DFT results

Compound & System & Theory & Remark & Result \\
\hline
clean (111) facet of Cu & HfCl4 adsorbed on a full inhibitor layer of benzoic acid (bound by PhCOOH → C7H5O2* + ½ H2; 5.4 per nm²), 1.48 nm² cell & optB88-vdW//r²SCAN+rVV10 & not checked against measurements & molecular adsorption energy (negative if bound) -0.50 eV \\
hydroxylated wurtzite ZnO(0001), with 5.6 bridging OH per nm² & reaction MoO2Cl2 → MoO2Cl* + Cl* at a full inhibitor layer of (dimethylamino)trimethylsilane (bound by SiMe3(NMe2) + H* → SiC3H9* + C2H7N; 2.8 per nm²), less one molecule per cell,, 1.44 nm² cell & rev-vdW-DF2//r²SCAN+rVV10 & not checked against measurements; the polar slab has an unscreened field & ETS − E(separated reactants) -1.57 eV; transition-state energy relative to the adsorbed state 0.43 eV; change in transition-state energy due to the inhibitor (inhibited − uninhibited, most favorable site on each) 1.38 eV; energy change of reaction from isolated reactants to adsorbed products -2.29 eV \\
bare (100) face of TiN & reaction MoCl5 → MoCl4* + Cl* at a full inhibitor layer of pentanenitrile (bound by BuCN → C5H8N* + ½ H2; 2.8 per nm²), less one molecule per cell,, 1.78 nm² cell & optB88-vdW//r²SCAN+rVV10 & not checked against measurements; its electronic state is in doubt & energy change of reaction from isolated reactants to adsorbed products -5.22 eV \\
clean (0001) facet of Ru & reaction Hf(MeCp)2Me2 → C14H19Hf* + H* (by C-H scission; Hf(MeCp)2Me2 = dimethylbis(methylcyclopentadienyl)hafnium) at a full inhibitor layer of aniline (bound by aniline → C6H6N* + ½ H2; 1.9 per nm²), 1.57 nm² cell, gas at 10 Pa & transition-state theory on r²SCAN+rVV10 & not checked against measurements; assumes that the H is carried off; with estimated vibrations & log10 of the net rate per site in s⁻¹ at 150 °C, ignoring competing reactions 4.1; log10 of the net rate per site in s⁻¹ at 250 °C, ignoring competing reactions 4.1; log10 of the net rate per site in s⁻¹ at 350 °C, ignoring competing reactions 4.0 \\
bare noncrystalline HfO2 & tricarbonyl(trimethylenemethane)ruthenium adsorbed on a full inhibitor layer of (dimethylamino)trimethylsilane (bound by SiMe3(NMe2) → SiC3H9* + C2H6N*; 0.8 per nm²), 1.19 nm² cell & r²SCAN+rVV10 & one patch of a glass that a learned potential made & shortest oxygen–hafnium distance, from the molecule to the surface 2.37 angstrom; height of the precursor's Ru relative to the undisturbed layer's topmost non-H atom -0.4 angstrom; net Bader charge of the adsorbed molecule -0.02 e \\
hydroxylated m-ZrO2(-111) surface (4.5 bridging OH/nm²) & (1,3-cyclohexadiene)(p-cymene)ruthenium adsorbed, 1.33 nm² cell, gas at 10 Pa & transition-state theory on ωB97M-V//r²SCAN+rVV10 & not checked against measurements & log10 of the fractional coverage of physisorbed or chemisorbed intact molecules in equilibrium with the gas at 250 °C, not counting reactions -2.7 \\
bare cubic TaN(100), distorted & reaction MoCl5 → MoCl4* + Cl* at a full inhibitor layer of butylphosphonic acid (bound by BuPO3H2 → PC4H10O3* + ½ H2; 5.2 per nm²), less one molecule per cell,, 1.54 nm² cell & rev-vdW-DF2//r²SCAN+rVV10 & not checked against measurements; its electronic state is in doubt; the ideal slab's distortion is peculiar to this cell; the reference layer relaxed to a lower form; the top may be a constrained point on the way into the layer & ETS − E(separated reactants) -0.60 eV; change in transition-state energy due to the inhibitor (inhibited − uninhibited, most favorable site on each) 5.98 eV \\
bare W(110) & reaction [C4H9S]* + MoOCl4 → Cl* + [C4H9S]MoOCl3* at a full inhibitor layer of butanethiol (bound by BuSH → C4H9S* + ½ H2; 6.1 per nm²), 1.48 nm² cell, gas at 10 Pa & transition-state theory on r²SCAN+rVV10 & not checked against measurements; each molecule is taken to wait as the bound ion; from a constrained structure, not a true saddle; the adsorbed precursor is ionized, so this holds only at about one per cell; the top may be a constrained point on the way into the layer; with estimated vibrations & log10 of the prefactor of the reaction from the adsorbed state in s⁻¹ at 400 °C 12.2; log10(k/s⁻¹) from the adsorbed state at 400 °C -9.6 \\
a-Al2O3 slab with 7.2 surface OH per nm² & reaction C7H18NO3Si* + H* → C7H19NO3Si at a full inhibitor layer of (3-aminopropyl)triethoxysilane (bound by APTES + H* → SiC7H18NO2* + C2H6O; 0.9 per nm²), 1.11 nm² cell & transition-state theory on r²SCAN+rVV10 & this method missed its lab check on layers' densities and losses; one patch of a glass that a learned potential made; the slab has a lower form & Arrhenius Ea,fwd at 250 °C 0.71 eV; log₁₀(Af/s⁻¹) at 250 °C 13.1; decadic logarithm of the rate constant for the forward step in s⁻¹ at 250 °C 6.2; log10 of the rate constant of the reverse reaction in s⁻¹ at 250 °C 11.5; −kB d ln k_des/d(1/T) of the gaseous product at 250 °C 1.88 eV; log10 of the frequency factor for desorption of the gaseous product in s⁻¹ at 250 °C 19.7 \\
amorphous SiO2 with 4.1 OH per nm² & reaction O-H* + CoCp(CO)2 → O-Co(CO)2* + CpH (CoCp(CO)2 = dicarbonyl(cyclopentadienyl)cobalt) at a full inhibitor layer of acetic acid (bound by AcOH + OH* → C2H3O2* + H2O; 3.4 per nm²), 1.45 nm² cell & rev-vdW-DF2//r²SCAN+rVV10 & not checked against measurements; from a constrained structure, not a true saddle; one patch of a glass that a learned potential made; the slab has a lower form & ETS − E(separated reactants) 2.24 eV; transition-state energy relative to the adsorbed state 2.80 eV; change in transition-state energy due to the inhibitor (inhibited − uninhibited, most favorable site on each) 1.09 eV \\
clean (110) facet of Mo & reaction C2H5* + H2 → C2H6 + H* at a full inhibitor layer of iodoethane (bound by EtI → C2H5* + I*; 2.6 per nm²), 1.54 nm² cell, gas at 10 Pa & transition-state theory on optB88-vdW//r²SCAN+rVV10 & r2SCAN+rVV10 missed its lab check on layers' densities and losses; a lower path may exist; the saddle may be that of another motion & Arrhenius Ea of the reaction from the adsorbed state at 250 °C 0.57 eV; log10(k/s⁻¹) from the adsorbed state at 250 °C 4.3; log10 of the rate constant of the reverse reaction in s⁻¹ at 250 °C -1.1; log10 γ (γ = reaction probability per collision) at 250 °C -7.5 \\
β-Si3N4(0001) with 6.0 OH and 6.0 NH per nm², carrying the product of O-H* + Ru(EtCp)(dmpd) → O-Ru(EtCp)* + Hdmpd & reaction Ru(EtCp)* + H2 → RuH* + EtCpH, 1.50 nm² cell, gas at 10 Pa & transition-state theory on r²SCAN+rVV10 & not checked against measurements; a lower path may exist; a structure isn't fully relaxed; includes a rearrangement of the surface; the product can fall back, so it assumes a further step that takes 1 s; the reference surface relaxed to a lower form; the slab has a lower form; with estimated vibrations & log10 of the net rate per site in s⁻¹ at 150 °C, ignoring competing reactions -13.8; log10 of the net rate per site in s⁻¹ at 250 °C, ignoring competing reactions -13.4; log10 of the net rate per site in s⁻¹ at 350 °C, ignoring competing reactions -13.1; log10 of the net rate per site in s⁻¹ at 450 °C, ignoring competing reactions -12.9 \\
NH2- and H-passivated Si(100)-(2×1) with one of each on every dimer and the NH2 groups lined up on a single side of the row & reaction MoCl5 → MoCl5* (in which the surface's Si-Si bond parts), 1.18 nm² cell, gas at 10 Pa & transition-state theory on r²SCAN+rVV10 & this method missed its lab check on sticking probabilities; includes a rearrangement of the surface; the adsorbed molecule has a nearly broken bond; with estimated vibrations & log10 of the prefactor of the reaction from the adsorbed state in s⁻¹ at 250 °C 11.9; log10(k/s⁻¹) from the adsorbed state at 250 °C -3.5 \\
clean C54-TiSi2(001) & H2 adsorbed on a full inhibitor layer of acetic acid (bound by AcOH → C2H3O2* + H*; 3.2 per nm²), 1.57 nm² cell, gas at 10 Pa & transition-state theory on r²SCAN+rVV10 & this method missed its lab check on layers' densities and losses; the slab has a lower form & log10 of the fractional coverage of physisorbed or chemisorbed intact molecules in equilibrium with the gas at 250 °C, not counting reactions -7.7 \\
AlN(0001), with NH2 on three in four of the top Al atoms and NH3 on the rest, carrying the product of RuCpEt(CO)2 → Ru(C5H5)Et(CO)* + CO & reaction Ru(C5H5)Et(CO)* + H2 → RuHEt(CO)* + CpH, 1.00 nm² cell, gas at 10 Pa & transition-state theory on rev-vdW-DF2//r²SCAN+rVV10 & not checked against measurements; the polar slab has an unscreened field; the precursor's own reaction is doubtful; with estimated vibrations & log10(k/s⁻¹) from the adsorbed state at 250 °C 1.6 \\
clean (111) facet of Pt & reaction Hf(NMe2)4 → C8H23HfN4* + H* (by C-H scission; Hf(NMe2)4 = tetrakis(dimethylamido)hafnium) at a full inhibitor layer of butanal (bound by butanal → C4H7O* + ½ H2; 5.4 per nm²), less one molecule per cell,, 1.67 nm² cell, gas at 10 Pa & transition-state theory on optB88-vdW//r²SCAN+rVV10 & not checked against measurements; the reference layer relaxed to a lower form; with estimated vibrations & Arrhenius Ea of the reaction from the adsorbed state at 250 °C 0.87 eV; log10(k/s⁻¹) from the adsorbed state at 250 °C 0.8; log10 γ (γ = reaction probability per collision) at 250 °C -10.4 \\